DFT results

Compound & System & Functional & Elastic strain energy [meV/atom] & avg. in-plane stress (+ = tension) [GPa] \\
\hline
4H-silicon carbide & biaxially strained by -1.2% in the (0001) plane & EDIP (force field) & 4.853 & -6.330 \\